First-principles data

Calculations on gallium(100) (Cmce) (4.5 Å thick film) with DFT-PBEsol yield a nearest-neighbor distance averaged over all atoms of 2.520 Å, a slab thickness between the outermost nuclei of 2.316 Å and a minimum interatomic distance of 2.520 Å.

With DFT-PBE, we obtain for Al₃Cu(111) (Pm3̄m) (4.5 Å thick film) a nearest-neighbor distance averaged over all atoms of 2.752 Å, a slab thickness between the outermost nuclei of 2.405 Å and a minimum interatomic distance of 2.752 Å.

Calculations on the (11-20) surface of NbSbF (R3m) (4.6 Å film) with DFT-PBEsol yield a nearest-neighbor distance averaged over all atoms of 2.342 Å, a slab thickness between the outermost nuclei of 3.162 Å and a minimum interatomic distance of 2.113 Å.

Calculations on the (0001) surface of α-quartz GeO2 (P3121) (5.8 Å film) with DFT-PBE yield a nearest-neighbor distance averaged over all atoms of 1.729 Å, a slab thickness between the outermost nuclei of 5.108 Å and a minimum interatomic distance of 1.662 Å.

With DFT-PBEsol, we obtain for AuPt(112̄0) (R3̄m) (4.2 Å thick film) a nearest-neighbor distance averaged over all atoms of 2.703 Å, a slab thickness between the outermost nuclei of 2.817 Å and a minimum interatomic distance of 2.541 Å.

Calculations on SnMgSSe(112̄0) (R3m) (3.9 Å thick film) with DFT (LDA) yield a nearest-neighbor distance averaged over all atoms of 2.484 Å, a slab thickness between the outermost nuclei of 2.035 Å and a minimum interatomic distance of 2.415 Å.

With DFT-PBE, we obtain for YLa(112̄0) (R3m) (3.7 Å thick film) a nearest-neighbor distance averaged over all atoms of 3.436 Å, a slab thickness between the outermost nuclei of 2.232 Å and a minimum interatomic distance of 3.355 Å.

Calculations on MoWN₂(112̄0) (P3m1) (4.2 Å thick film) with DFT (LDA) yield a nearest-neighbor distance averaged over all atoms of 2.047 Å, a slab thickness between the outermost nuclei of 2.686 Å and a minimum interatomic distance of 2.006 Å.

With DFT-PBEsol, we obtain for rock salt calcium sulfide(001) (11.3 Å thick film) a nearest-neighbor distance averaged over all atoms of 2.790 Å, a slab thickness between the outermost nuclei of 8.518 Å and a minimum interatomic distance of 2.760 Å.

Calculations on Ge₃C(112̄0) (R3m) (5.5 Å thick film) with DFT-PBE yield a nearest-neighbor distance averaged over all atoms of 2.113 Å, a slab thickness between the outermost nuclei of 4.850 Å and a minimum interatomic distance of 1.919 Å.

Calculations on an isolated sheet of Ga₂TeSe (P3̄m1) (4L) with PBE+D3(BJ) yield a nearest-neighbor distance averaged over all atoms of 2.512 Å, a thickness d from the bottommost to the topmost atom of 29.17 Å and a mean interlayer distance of 8.048 Å.

With DFT-r2SCAN, we obtain for Hg₂MgS₃(112̄0) (P3m1) (6.2 Å thick film) a nearest-neighbor distance averaged over all atoms of 2.449 Å, a slab thickness between the outermost nuclei of 4.535 Å and a minimum interatomic distance of 2.376 Å.

Calculations on N-phase sodium niobate(112̄0) (5.5 Å thick film) with DFT-r2SCAN yield a nearest-neighbor distance averaged over all atoms of 1.968 Å, a slab thickness between the outermost nuclei of 4.323 Å and a minimum interatomic distance of 1.775 Å.

Calculations on WTiN(112̄0) (P3m1) (4.5 Å thick film) with DFT-PBEsol yield a nearest-neighbor distance averaged over all atoms of 1.983 Å, a slab thickness between the outermost nuclei of 2.938 Å and a minimum interatomic distance of 1.913 Å.

Calculations on the (001) surface of PdNiSi2 (P21) (13.9 Å film) with DFT-PBEsol yield a nearest-neighbor distance averaged over all atoms of 2.394 Å, a slab thickness between the outermost nuclei of 12.17 Å and a minimum interatomic distance of 2.344 Å.

With DFT-PBE, we obtain for MoTiC(112̄0) (P3m1) (7.5 Å thick film) a nearest-neighbor distance averaged over all atoms of 2.057 Å, a slab thickness between the outermost nuclei of 5.980 Å and a minimum interatomic distance of 1.992 Å.

Calculations on a sheet of BP (P63/mmc) (2 layers) with rVV10 yield a nearest-neighbor distance averaged over all atoms of 1.858 Å, a thickness d from the bottommost to the topmost atom of 3.741 Å and a mean interlayer distance of 3.741 Å.

Calculations on AlScN₂(112̄0) (R3m) (8.1 Å thick film) with DFT (LDA) yield a nearest-neighbor distance averaged over all atoms of 1.896 Å, a slab thickness between the outermost nuclei of 6.713 Å and a minimum interatomic distance of 1.804 Å.

Calculations on the (11-20) surface of TiSiC2 (P3m1) (8.1 Å film) with DFT-PBEsol yield a nearest-neighbor distance averaged over all atoms of 1.877 Å, a slab thickness between the outermost nuclei of 6.798 Å and a minimum interatomic distance of 1.792 Å.

With DFT-PBEsol, we obtain for nickel(001) (Fm3̄m) (12.1 Å thick film) a nearest-neighbor distance averaged over all atoms of 2.424 Å, a slab thickness between the outermost nuclei of 10.30 Å and a minimum interatomic distance of 2.406 Å.

Calculations on the (010) face of alumotantite (aluminum tantalate) (11.4 Å thick film) with DFT-PBE yield a nearest-neighbor distance averaged over all atoms of 1.846 Å, a slab thickness between the outermost nuclei of 10.15 Å and a minimum interatomic distance of 1.780 Å.

With DFT-PBE, we obtain for a film, in (001) orientation, of copper (thickness ≈ 11 Å, Pt substituted for the outermost Cu) a nearest-neighbor distance averaged over all atoms of 2.573 Å, a thickness d from the bottommost to the topmost atom of 9.394 Å and a nearest-neighbor distance between a substituted site and the rest of the film of 2.685 Å.

Calculations on NiCo₂Si₆(101̄0) (P3̄m1) (6.6 Å thick film) with DFT-PBE yield a nearest-neighbor distance averaged over all atoms of 2.286 Å, a slab thickness between the outermost nuclei of 5.395 Å and a minimum interatomic distance of 2.270 Å.

With DFT (LDA), we obtain for the (110) surface of MgV2O6 (C2/m) (9.6 Å film) a nearest-neighbor distance averaged over all atoms of 1.728 Å, a slab thickness between the outermost nuclei of 8.487 Å and a minimum interatomic distance of 1.627 Å.